Cs2LaScCd2S6 (space group No. 38), superlattice, 2/2 stacking; PBEsol (remark: doubtful: two programs disagree under PBEsol); directional harmonic mean hole mass ⟨1/mh*⟩⁻¹ 1.351 m_e
Ca-Cd-Sn compound Ca4CdSn2 (space group No. 166); WC; density of electronic states g(E) within roughly 0.4 eV on either side of the Fermi level 0.256 states/eV per atom
Pt-Mg compound PtMg3 (space group No. 221); HSE06; density of electronic states g(E) within roughly 0.4 eV on either side of the Fermi level 0.286 states/eV per atom; maximum phonon frequency at Γ (simulation cell) 336.8 cm-1
Ni3GeTe2, sheet, two layers, turned 180°, Te over Te; MS-B86bl; density of electronic states g(E) within roughly 0.2 eV on either side of the Fermi level 0.513 states/eV per atom
CoAu2Ni2 (space group I4mm); PBEsol; formation enthalpy 0.12 eV/atom
Al3Ga3N3P2As (space group No. 1), superlattice, 2/2 stacking; WC; density of electronic states g(E) within roughly 0.4 eV on either side of the Fermi level 0.037 states/eV per atom
CoPdPt6Ge4 (cobalt palladium platinum germanide) (space group No. 6); PBEsol; formation enthalpy -0.34 eV/atom
MnVFeSi (space group F-43m), 1 + 1 superlattice; PBEsol+DMFT (remark: not the ground state); largest paramagnetic-state d-shell local moment at long times 1.964 μ_B; maximum equal-time d-shell moment 2.347 μ_B
Ba2PtCuBiSb (space group No. 156), superlattice, 2/2 stacking; r2SCAN; formation enthalpy -0.88 eV/atom
TaNbN2 (tantalum niobium nitride) (space group No. 57), superlattice, 2/2 stacking; PET-OMat-S (machine-learned potential); G_VRH 177.2 GPa; E_Hill 452.1 GPa; VRH Poisson's ratio 0.276; polycrystalline longitudinal sound velocity 7.038 km/s; transverse wave speed cT in a polycrystalline solid 3.915 km/s; Debye temperature (elastic) 586.5 K
MnCu4ZnInGa (space group No. 99), superlattice, 2/2 stacking; PBEsol; volume per atom 13.4 Å3/atom
Zr2PtCo3Ge4 (space group P-4m2); r2SCAN; volume per atom 15.0 Å3/atom
CdZn2BiSb (space group P3m1), 3 + 3 superlattice; LDA; density of electronic states g(E) within roughly 0.4 eV on either side of the Fermi level 0.293 states/eV per atom
Pd-Pt-Co-Ni compound Pd2Pt2CoNi (space group No. 99), superlattice, 1/1 stacking; optB88-vdW+SOC; density of electronic states g(E) within roughly 0.4 eV on either side of the Fermi level 1.284 states/eV per atom; highest spin moment of any atom 1.961 μ_B; magnitude of the largest atomic orbital magnetic moment 0.096 μ_B
ZrTiTe2 (zirconium titanium telluride) (space group No. 187), superlattice, 4/4 stacking; r2SCAN; volume per atom 22.8 Å3/atom
Li2ReS3 (lithium rhenium sulfide) (space group No. 167); LDA (remark: doubtful: it includes the strain energy of another functional's geometry); formation enthalpy -0.89 eV/atom
V-Cu-In compound VCuIn (space group No. 129); PBEsol; density of electronic states g(E) within roughly 0.4 eV on either side of the Fermi level 0.568 states/eV per atom
Li4CaPbP2H2 (space group No. 38), superlattice, 1/1 stacking; r2SCAN; formation enthalpy -0.60 eV/atom
W-Pt-Rh-Co compound WPtRhCo (space group No. 28), superlattice, 2/2 stacking; r2SCAN; mass per unit volume 16.26 g cm⁻³; average distance from each atom to its closest neighbor 2.605 Å; length of lattice vector a 4.380 Å; cell parameter along the b axis 9.353 Å; lattice constant c 5.391 Å; avg. distance from Rh to its 12 NNs 2.693 Å
Nb2Co4AlGa (space group P4/mmm), 1 + 1 superlattice; WC; density of electronic states g(E) within roughly 0.4 eV on either side of the Fermi level 0.476 states/eV per atom; spin polarisation near the Fermi level 22.37 %; highest spin moment of any atom 0.987 μ_B; E_MAE (easy axis > 0) 0.000 meV/atom; magnetocrystalline anisotropy energy density (positive for an easy axis) 0.001 MJ/m³; orbital magnetic moment of the most magnetic element 0.040 μ_B
MgMnSe2 (space group P4/mmm), 3 + 3 superlattice; r2SCAN (remark: not the ground state); highest spin moment of any atom 4.622 μ_B
CsLaCdS3 (space group Cmcm); r2SCAN; length of lattice vector a 4.330 Å; cell parameter along the b axis 15.48 Å; lattice constant c 11.27 Å; mass per unit volume 4.226 g cm⁻³; average distance from each atom to its closest neighbor 2.767 Å; avg. distance from La to its 6 NNs 2.920 Å
LaSO (space group No. 64); r2SCAN; formation enthalpy -2.95 eV/atom
Nb-Ir compound NbIr3 (space group No. 194); mBEEF; formation enthalpy -0.68 eV/atom
LuOBr, free-standing 2D crystal, bilayer, parallel stacking, Br over O; HISS+SOC; theoretical minimum direct energy gap 5.547 eV
Ag-Au-In-Sn compound Ag4Au2InSn (space group No. 156), superlattice, 1/1 stacking; PET-OMAD-S (machine-learned potential); formation enthalpy 0.04 eV/atom
PdPtTe2 (palladium platinum telluride) (space group No. 164), superlattice, 1/1 stacking; r2SCAN; density of electronic states g(E) within roughly 0.4 eV on either side of the Fermi level 0.494 states/eV per atom
ScNbO4 (space group P21212); SevenNet-0 (machine-learned potential); formation enthalpy -3.01 eV/atom
MgPb2SnSe4 (space group C2/m); SCAN+rVV10 (remark: doubtful: it includes the strain energy of another functional's geometry); formation enthalpy -0.70 eV/atom
SnGeSi6 (space group No. 17), superlattice, 2/2 stacking; r2SCAN; volume per atom 22.0 Å3/atom
La-Ag-Al-Pb compound LaAg2AlPb (space group No. 107), superlattice, 1/1 stacking; PBEsol; density of electronic states g(E) within roughly 0.4 eV on either side of the Fermi level 0.407 states/eV per atom
SrZnPF (space group No. 129); PET-MAD-S 1.6+D3(BJ) (machine-learned potential); formation enthalpy -2.17 eV/atom